Formula & Space group & System & Functional & Maximum host-atom displacement Δr_max [Å] \\
\hline
Cu1 P1 Zr2 & Amm2, No. 38 & neutral missing P atom (VP), 28 atoms/cell & r2SCAN & 0.092 \\